Simulation summary

compound, system, functional, remark, result
gas-phase ligand exchange Ru(Me-amd)2(CO)2 + Al(CH3)3 → Ru(Me-amd)(CH3)(CO)2 + Al(Me-amd)(CH3)2, "Me-amd: N,N'-dimethylacetamidinate", transition-state theory with Eckart tunneling on r2SCAN-D4//ωB97X-D3(BJ), "not checked against measurements; overstated, as the saddle lies below the reactants", log10(k∞/cm³ molecule⁻¹ s⁻¹) at 100 °C -14.8; log10(k∞/cm³ molecule⁻¹ s⁻¹) at 200 °C -15.2; log10(k∞/cm³ molecule⁻¹ s⁻¹) at 300 °C -15.4; log10(k∞/cm³ molecule⁻¹ s⁻¹) at 400 °C -15.5
α-cristobalite SiO2(101) with 4.9 NH2 per nm², "band of the free N-H stretch of weakly hydrogen-bonded NH2 bonded to Hf and Si (one mode per cell) at the reacting site after the step N-H* + Hf(NEtMe)4 → N-Hf(NEtMe)3* + HNEtMe, 1.6 nm² cell", rev-vdW-DF2, such values missed their lab check in r2SCAN+rVV10; one of several forms of this termination; the product may have lower forms, harmonic vibrational wavenumber ν̃ 3343 cm^-1
F–H bond scission of HF* to F* + H* over the Si termination of tetragonal WSi2(112), -, optB88-vdW//rev-vdW-DF2, the same calculation in rev-vdW-DF2 missed its lab check, energy barrier for the surface reaction from the adsorbed initial state 0.38 eV; saddle-point energy with respect to the gaseous reactant 0.11 eV
clean Cu(111) surface, "full inhibitor layer of trimethoxy(propyl)silane (bound by Si(nPr)(OMe)3 → SiC6H15O3* + ½ H2), 1.48 nm² cell, 2.0 molecules per nm²", r2SCAN+rVV10, this method missed its lab check on layers' densities and losses; the full layer is bonded otherwise than a lone molecule; the full layer is unfavourable at 200 °C and 100 Pa; this layer may not form, average energy change of the reaction per molecule -0.24 eV; energy change on re-adsorption of the most loosely bound inhibitor molecule -0.14 eV
"hydroxylated m-ZrO2(-111), bridging OH coverage 4.5 nm⁻²", "reaction MoCl5 → MoCl4* + Cl* at a full inhibitor layer of aniline (bound by aniline + OH* → C6H6N* + H2O; 2.3 per nm²), 1.33 nm² cell", HSE06-D3(BJ)//r2SCAN+rVV10, not checked against measurements; other bonds change too, E(adsorbed products) − E(separated reactants) -2.34 eV
a-InGaZnO (In:Ga:Zn = 1:2:1), "O atom (neighbours Ga at 1.91 Å (which has 3 O), In at 2.16 Å (6 O), In at 2.26 Å (5 O); 2.95 Å from the defect) at an O vacancy (charge +1; the missing O was bonded to 1 In, 2 Ga and 1 Zn; nearest metals Ga at 1.8 Å, In at 1.9 Å, Ga at 2.5 Å, Zn at 2.6 Å and Ga at 3.8 Å)", DFT-r2SCAN, not checked against measurements; a learned potential made the glass; this form is never the stable one in HSE06, Fermi contact coupling A_iso of ¹⁷O -53.0 MHz; principal ¹⁷O HFCC (smallest in magnitude) -39.3 MHz; ¹⁷O hyperfine tensor eigenvalue of second-largest magnitude -39.7 MHz; largest-magnitude principal value of the ¹⁷O hyperfine tensor -79.9 MHz
exchange reaction MoCl5(g) + AlH(CH3)2(g) → MoHCl4(g) + Al(CH3)2Cl(g), -, collision theory for hard spheres 5 Å across, "not checked against measurements; no saddle was found, and the real rate may be far lower", common logarithm of an upper bound on the second-order rate coefficient in cm³ molecule⁻¹ s⁻¹ at 100 °C in the infinite-pressure limit -9.5; common logarithm of an upper bound on the second-order rate coefficient in cm³ molecule⁻¹ s⁻¹ at 200 °C in the infinite-pressure limit -9.4; common logarithm of an upper bound on the second-order rate coefficient in cm³ molecule⁻¹ s⁻¹ at 300 °C in the infinite-pressure limit -9.4; common logarithm of an upper bound on the second-order rate coefficient in cm³ molecule⁻¹ s⁻¹ at 400 °C in the infinite-pressure limit -9.4
the reaction AlCl* + H* → Al* + HCl* on W(110), -, rev-vdW-DF2, this method puts whole depositions too far uphill, ΔE_rxn (species adsorbed separately) 2.21 eV
hydroxylated anatase TiO2(001) at a terminal OH coverage of 4.7 nm⁻², "O atom (in C9H21O6Ti; bonded to C and O; accepting an H bond from O) of the adsorbed product of the step O-Ti(OiPr)3* + O3 → O-Ti(OiPr)2(OCMe2-OOOH)* (earlier: Ti(OiPr)4 binds at O-H and loses OiPr as iPrOH), coverage 0.78 per nm²", PBEsol ΔSCF on r2SCAN+rVV10 geometries, "its lab check passed, but had no case like this; the real surface's full reconstruction is left out; the product may have lower forms", "O 1s BE (vs. E_vac of the adsorbate-free surface, one-point calibration to experiment) 538.26 eV; O 1s binding energy shift relative to the substrate peak 2.57 eV"
polar orthorhombic (Pca21) Hf0.5Zr0.5O2 with Yb on 12.5% of the cation sites and compensating vacancies on 3.12% of the O sites, "stress-free, one quasi-random Hf14Zr14Yb4O62 cell, single domain, axis 1 the long one and 3 along the polarization as counted from fluorite", r2SCAN+rVV10, not checked against measurements, piezoelectric coefficient d31 2.6 pm/V; piezoelectric coefficient d32 -3.5 pm/V; piezoelectric coefficient d15 3.8 pm/V; piezoelectric coefficient d24 10.4 pm/V
cyclo[C(CH(CH)(CH2))CCHC(CH3)(O)CCH] adsorbed on Ru(10-15), -, RPBE//rev-vdW-DF2, the same calculation in rev-vdW-DF2 missed its lab check, "formation energy relative to CH4(g), H2O(g) and H2(g) 13.17 eV"
Si-N bond breaking by H3PO4(aq) in SiCN modeled as a Si(CH3)2(NH2)-NHSiH3 cluster, "3 further explicit waters, etchant at 1 mol/L, associative path", ωB97M-V/SMD//B3LYP-D4, this method missed its lab check, "G_rel of the reactant complex (RC) at 25 °C, with the infinitely separated reactants set to zero -15.9 kJ/mol; G_rel of the 1st TS (forming Si–O bond, 25 °C, zero at separated reactants) 12.4 kJ/mol; relative free energy ΔG of the adduct IM1 at 25 °C (separated reactants taken as zero) -13.2 kJ/mol; free energy of the hydrogen-transfer transition state TS2 with respect to the isolated reactants at 25 °C 0.4 kJ/mol; ΔG of the second intermediate vs. separated reactants (adduct, 25 °C) -36.9 kJ/mol; ΔG‡ for Si-N bond cleavage via TS3 measured from the separated reactants at 25 °C -26.9 kJ/mol"